First-principles data

Q: What does SCAN give for the indium aluminum gallium nitride In<sub>2</sub>AlGa<sub>3</sub>N<sub>6</sub> (space group Cm, no. 8)?
A: The ΔH<sub>mix</sub> relative to InGa<sub>2</sub>N<sub>3</sub> (Cm) and InAl<sub>2</sub>N<sub>3</sub> (Cm) is -0.262 meV per atom.